Task: estimate the transition-state theory on rev-vdW-DF2//r2SCAN+rVV10 result for the reaction HfCl4 → HfCl3* + Cl* at a full inhibitor layer of aniline (bound by aniline → C6H6N* + ½ H2; 4.0 per nm²) on Ru(0001) surface covered by a quarter monolayer of oxygen on hcp sites in a (2×2) pattern (1.76 nm² supercell, gas pressure 10 Pa) (remark: not checked against measurements; an inhibitor lifts off the surface, over an unknown barrier; from a constrained structure, not a true saddle; includes a rearrangement of the surface; other bonds change too; the inhibitors move aside, over an unknown barrier; the top may be a constrained point on the way into the layer; with estimated vibrations).
Answer: log10 of the reverse rate constant in s⁻¹ (250 °C) 1.3

Task: estimate the transition-state theory on rev-vdW-DF2//r2SCAN+rVV10 result for the reaction [C4H9S]* + GaCl3 → Cl* + [C4H9S]GaCl2 at a full inhibitor layer of butanethiol (bound by BuSH → C4H9S* + ½ H2; 5.6 per nm²) on clean TiN(100) (1.78 nm² supercell, gas pressure 10 Pa) (remark: not checked against measurements; from a constrained structure, not a true saddle; in the adsorbed product the ligand only bridges to the surface; other bonds change too; the reference layer relaxed to a lower form; the top may be a constrained point on the way into the layer; with estimated vibrations).
Answer: log10 of the reverse rate constant in s⁻¹ (250 °C) -0.1

Q: What does transition-state theory on optB88-vdW//r2SCAN+rVV10 give for the reaction Hf(NEtMe)4 → HfC12H32N4(H)* (in which the surface's O-H bond parts, with what it took from the surface in brackets; Hf(NEtMe)4 = tetrakis(ethylmethylamido)hafnium) at a full inhibitor layer of butanethiol (bound by BuSH + OH* → C4H9S* + H2O; 3.3 per nm²) on amorphous HfO2 with 6.7 OH/nm² (1.19 nm² supercell, gas pressure 10 Pa) (remark: not checked against measurements; from a constrained structure, not a true saddle; one patch of a glass that a learned potential made; the top may be a constrained point on the way into the layer; with estimated vibrations)?
A: The log10 of the reverse rate constant in s⁻¹ (250 °C) is 0.9.

Task: estimate the transition-state theory on rev-vdW-DF2//r2SCAN+rVV10 result for the reaction Ru(tmm)(CO)3 → Ru(tmm)(CO)2* + CO* (Ru(tmm)(CO)3 = tricarbonyl(trimethylenemethane)ruthenium) at a full inhibitor layer of 2,2,6,6-tetramethyl-3,5-heptanedione (enol) (bound by Hthd → C11H19O2* + ½ H2; 1.3 per nm²), less one molecule per cell, on bare Cu(111) (1.48 nm² cell, gas at 10 Pa) (remark: not checked against measurements; an unconfirmed saddle; the inhibitors move aside, over an unknown barrier; with estimated vibrations).
Answer: log10 of the reverse rate constant in s⁻¹ (250 °C) 2.8 and log10 of the forward rate per site in s⁻¹, ignoring the reverse reaction (250 °C) 0.8

Task: estimate the transition-state theory on optB88-vdW//r2SCAN+rVV10 result for the reaction Hf(MeCp)2Me2 → C14H19Hf* + H* (by C-H scission; Hf(MeCp)2Me2 = dimethylbis(methylcyclopentadienyl)hafnium) at a full inhibitor layer of (dimethylamino)trimethylsilane (bound by SiMe3(NMe2) → SiC5H14N* + ½ H2; 2.0 per nm²), less one molecule per cell, on bare W(110) slab (1.48 nm² supercell, gas pressure 10 Pa) (remark: not checked against measurements; other bonds change too; with estimated vibrations).
Answer: log10 of the reverse rate constant in s⁻¹ (250 °C) 6.7 and log10 of the reaction probability per collision (250 °C) 0.0